Computed values

BaSe₄Tm₂ (space group Pnma, #62) was studied in r²SCAN+rVV10, where its hole effective mass along the a axis equals 0.33 m_e, its hole effective mass along [001] equals 1.4 m_e and its mh* along b equals 2.0 m_e.